the transition state of the gas-phase reaction Hf(CH3O)3Cp + cyclo[CH2SiH2CH2SiH2] → Hf(CH2SiH2CH2SiH2OCH3)(CH3O)2Cp, singlet path; second reactant: a molecular model of a carbosilane ring of two Si; surface modeled: a low-k organosilicate
functional: ωB97X-D3(BJ)
length of the Hf-O bond being cleaved: 2.17 angstrom
Mayer bond order (MBO) of the Hf–O bond being broken: 0.46
length of the Si-C bond being cleaved: 2.10 angstrom
Mayer bond order (MBO) of the Si–C bond being broken: 0.70
distance between the Hf and C atoms of the bond being made: 2.47 angstrom
BO_Mayer(Hf–C) of the forming bond: 0.50

second intermediate in the aqueous cleavage of the Hf-O bond of HfF3-OSi(OH)3 (a cluster model of a silicate of Hf) by H3PO4, 3 further explicit waters, etchant at 1 mol/L, a path on which the metal first binds the new group; at this point: with the bond whole and a new group other than water on the metal
functional: B3LYP-D4/C-PCM
hafnium–oxygen separation along the bond to the leaving group: 2.047 angstrom

intermediate of the gas-phase reaction Hf(CH3O)(MeCp)2(CH3) + Si(NH2)4 → Hf(MeCp)2(CH3)(NH2) + Si(NH2)3(OCH3), singlet, with both the old and the new bonds; second reactant: a molecular model of an amino group; surface modeled: silicon nitride
functional: ωB97X-D3(BJ)
r_Hf–O (bond cleaved in the reaction): 2.23 angstrom
Hf-O MBO (bond broken on reaction): 0.44
r_Si–N (bond cleaved in the reaction): 1.83 angstrom
Si-N MBO (bond broken on reaction): 0.84
Hf-N bond distance (bond that forms during the reaction): 2.29 angstrom
Mayer bond order of the Hf–N bond formed in the reaction: 0.62

the intermediate in the aqueous cleavage of the Hf-O bond of Hf(OH)3-OY(OH)2(H2O) (a cluster model of doped or mixed HfO2) by HF, 3 further explicit waters, etchant at 1 mol/L, a path on which the metal first binds the new group; at this point: with the bond whole and a new group other than water on the metal
functional: B3LYP-D4/C-PCM
hafnium–oxygen separation along the bond to the leaving group: 2.212 angstrom
length of the new Hf-F bond: 2.034 angstrom
∠(new ligand–central atom–leaving group): 88 deg

reactant complex of the gas-phase reaction Hf(CH3O)3Cp + Si(OH)2(OSiH3)2 → Hf(OSi(OH)(OSiH3)2)(CH3O)2Cp + CH3OH, singlet; second reactant: a molecular model of a geminal silanol; surface modeled: silica
functional: ωB97X-D3(BJ)
r_Hf–O (bond cleaved in the reaction): 2.00 angstrom
Hf-O MBO (bond broken on reaction): 0.85
r_H–O (bond cleaved in the reaction): 0.98 angstrom
H-O MBO (bond broken on reaction): 0.86
Hf-O bond distance (bond that forms during the reaction): 3.54 angstrom
Mayer bond order of the Hf–O bond formed in the reaction: 0.06

the second transition state in the aqueous cleavage of the Hf-O bond of Hf(OH)3-OZr(OH)3 (a cluster model of doped or mixed HfO2) by HF with H3O⁺, 3 further explicit waters, etchant at 1 mol/L, its parts already together, a path on which the metal first binds the new group; at this point: 2 H transfers
functional: B3LYP-D4/C-PCM
hafnium–oxygen separation along the bond to the leaving group: 2.079 angstrom
magnitude of the imaginary frequency ν‡: 374 1/cm

gas-phase reaction Hf(CH3O)(MeCp)2(CH3) + SiH3OH → Hf(OSiH3)(CH3O)(MeCp)2 + CH4, second reactant: a molecular model of a lone silanol, in its smallest model; surface modeled: silica
functional: ωB97X-D3(BJ)
newly formed Hf–O bond distance in product 1: 2.01 angstrom
Hf-O Mayer BO (bond formed, product 1): 0.85
Hirshfeld partial charge on the Hf atom of the first product: 0.62 e
new H–C bond length in the second product: 1.10 angstrom
Mayer bond order of the new H-C bond in the second product: 1.00

the second transition state in the aqueous cleavage of the Hf-O bond of Hf(OH)3-OHf(OH)3 (a cluster model of HfO2) by H2SO4, 3 further explicit waters, etchant at 1 mol/L, its parts already together, a path on which the metal first binds the new group; at this point: H transfer
functional: B3LYP-D4/C-PCM
hafnium–oxygen separation along the bond to the leaving group: 2.289 angstrom
magnitude of the imaginary frequency ν‡: 694 1/cm

the intermediate in the aqueous cleavage of the Hf-O bond of Hf(OH)3-OHf(OH)3 (a cluster model of HfO2) by HBr, 3 further explicit waters, etchant at 1 mol/L, its parts already together, a path on which the metal first binds the new group; at this point: with the bond whole and a new group other than water on the metal
functional: B3LYP-D4/C-PCM
hafnium–oxygen separation along the bond to the leaving group: 2.193 angstrom
length of the new Hf-Br bond: 2.784 angstrom
∠(new ligand–central atom–leaving group): 85 deg

the intermediate in the aqueous cleavage of the Hf-O bond of Hf(OH)3-OZr(OH)3 (a cluster model of doped or mixed HfO2) by HCl, 3 further explicit waters, etchant at 1 mol/L, its parts already together, a path on which the metal first binds the new group; at this point: with the bond whole and a new group other than water on the metal
functional: B3LYP-D4/C-PCM
hafnium–oxygen separation along the bond to the leaving group: 2.193 angstrom
length of the new Hf-Cl bond: 2.578 angstrom
∠(new ligand–central atom–leaving group): 86 deg

the third transition state in the aqueous cleavage of the Hf-O bond of Hf(OH)3-OTi(OH)3 (a cluster model of doped or mixed HfO2) by HF, 3 further explicit waters, etchant at 1 mol/L, a path on which the metal first binds the new group; at this point: Hf-O breaks
functional: B3LYP-D4/C-PCM
hafnium–oxygen separation along the bond to the leaving group: 3.272 angstrom
magnitude of the imaginary frequency ν‡: 54 1/cm

gaseous Hf(OtBu)2⁻, doublet, anion of: bis(tert-butoxo)hafnium
functional: ωB97X-D3(BJ)
central atom–ligand distance d(Hf–O): 1.981 angstrom
O–Hf–O valence angle: 178 deg

gaseous HfOI, name: iodooxohafnium
functional: ωB97X-D3(BJ)
Hf–O distance: 1.734 angstrom
Hf–I distance: 2.680 angstrom
bond angle ∠(I–Hf–O): 113 deg

third transition state in the aqueous cleavage of the Hf-O bond of Hf(OH)3-OHf(OH)3 (a cluster model of HfO2) by acetic acid, 3 further explicit waters, etchant at 1 mol/L, a path on which the metal first binds the new group; at this point: Hf-O breaks
functional: B3LYP-D4/C-PCM
hafnium–oxygen separation along the bond to the leaving group: 2.784 angstrom
magnitude of the imaginary frequency ν‡: 77 1/cm

the transition state in the aqueous cleavage of the Hf-O bond of Hf(OH)3-OSi(OH)3 (a cluster model of a silicate of Hf) by OH⁻, 3 further explicit waters, etchant at 1 mol/L, hydrolysis; at this point: Hf-O breaks
functional: B3LYP-D4/C-PCM
hafnium–oxygen separation along the bond to the leaving group: 3.282 angstrom
magnitude of the imaginary frequency ν‡: 75 1/cm

gas-phase reaction Hf(CH3O)3Cp + cyclo[OSiH2OSiH2] → Hf(OSiH2OSiH2OCH3)(CH3O)2Cp, second reactant: a molecular model of a siloxane ring of two Si; surface modeled: silica
functional: ωB97X-D3(BJ)
r(Hf–O) of the reacting bond in the first reactant: 1.94 angstrom
Mayer bond order (MBO) of the reactive Hf–O bond in the first reactant: 1.02
Hf Hirshfeld charge (first reactant): 0.73 e
Si–O interatomic distance for the bond undergoing reaction in the second reactant: 1.68 angstrom
Mayer bond order in reactant 2 of the Si–O bond involved in the reaction: 1.06
partial atomic charge (Hirshfeld) on the reacting silicon of the second reactant: 0.5 e

first intermediate in the aqueous cleavage of the Hf-O bond of Hf(OH)2F-OHf(OH)3 (a cluster model of HfO2) by H2O2 (keeping its O-O bond), 3 further explicit waters, etchant at 1 mol/L, a path on which the metal first binds the new group; at this point: with the bond whole and a new group other than water on the metal
functional: B3LYP-D4/C-PCM
hafnium–oxygen separation along the bond to the leaving group: 2.151 angstrom

the product complex of the gas-phase reaction Hf(CH3O)3Cp + SiH3OH → Hf(OSiH3)(CH3O)2Cp + CH3OH, singlet; second reactant: a molecular model of a lone silanol, in its smallest model; surface modeled: silica
functional: ωB97X-D3(BJ)
r_Hf–O (bond cleaved in the reaction): 2.40 angstrom
Hf-O MBO (bond broken on reaction): 0.34
r_H–O (bond cleaved in the reaction): 3.31 angstrom
H-O MBO (bond broken on reaction): 0.00
Hf-O bond distance (bond that forms during the reaction): 2.01 angstrom
Mayer bond order of the Hf–O bond formed in the reaction: 0.84

fourth transition state in the aqueous cleavage of the Hf-O bond of Hf(OH)3-OZr(OH)3 (a cluster model of doped or mixed HfO2) by H2O2 (keeping its O-O bond), 3 further explicit waters, etchant at 1 mol/L, a path on which the metal first binds the new group; at this point: 2 H transfers
functional: B3LYP-D4/C-PCM
hafnium–oxygen separation along the bond to the leaving group: 2.414 angstrom
magnitude of the imaginary frequency ν‡: 754 1/cm

the product complex of the gas-phase reaction Hf(CH3O)3Cp + Si(OH)(CH3)(OSiH3)2 → Hf(OSi(CH3)(OSiH3)2)(CH3O)2Cp + CH3OH, singlet; second reactant: a molecular model of a silanol beside a methyl; surface modeled: a low-k organosilicate
functional: ωB97X-D3(BJ)
r_Hf–O (bond cleaved in the reaction): 2.40 angstrom
Hf-O MBO (bond broken on reaction): 0.35
r_H–O (bond cleaved in the reaction): 3.32 angstrom
H-O MBO (bond broken on reaction): 0.00
Hf-O bond distance (bond that forms during the reaction): 1.99 angstrom
Mayer bond order of the Hf–O bond formed in the reaction: 0.86

transition state of the gas-phase reaction HfCpCl3 + HOSiH2OSiH2OH → Hf(OSiH2OSiH2OH)Cl3 + CpH, singlet path, step 1 of 2; path: direct proton transfer from the second OH; second reactant: a molecular model of a pair of neighbouring silanols; surface modeled: silica
functional: ωB97X-D3(BJ)
Hf-O bond distance (bond that forms during the reaction): 2.32 angstrom
Mayer bond order of the Hf–O bond formed in the reaction: 0.35
H-C bond distance (bond that forms during the reaction): 1.40 angstrom
Mayer bond order of the H–C bond formed in the reaction: 0.48
H-O bond distance (bond that forms during the reaction): 2.95 angstrom
Mayer bond order of the H–O bond formed in the reaction: 0.00

first intermediate in the aqueous cleavage of the Hf-O bond of Hf(OH)3-OHf(OH)3 (a cluster model of HfO2) by NH2OH (by its O), 3 further explicit waters, etchant at 1 mol/L, a path on which the metal first binds the new group; at this point: with the bond whole and a new group other than water on the metal
functional: B3LYP-D4/C-PCM
hafnium–oxygen separation along the bond to the leaving group: 2.054 angstrom

first intermediate in the aqueous cleavage of the Hf-O bond of HfF3-OSi(OH)3 (a cluster model of a silicate of Hf) by H2O2 (keeping its O-O bond), 3 further explicit waters, etchant at 1 mol/L, a path on which the metal first binds the new group; at this point: with the bond whole and a new group other than water on the metal
functional: B3LYP-D4/C-PCM
hafnium–oxygen separation along the bond to the leaving group: 2.013 angstrom

first transition state in the aqueous cleavage of the Hf-O bond of Hf(OH)3-OZr(OH)3 (a cluster model of doped or mixed HfO2) by HF with H3O⁺, 3 further explicit waters, etchant at 1 mol/L, its parts already together, a path on which the metal first binds the new group; at this point: Hf-F forms
functional: B3LYP-D4/C-PCM
hafnium–oxygen separation along the bond to the leaving group: 1.957 angstrom
magnitude of the imaginary frequency ν‡: 146 1/cm
internuclear distance of the nascent Hf–F bond: 2.902 angstrom
∠(incoming group···central atom–leaving group): 84 deg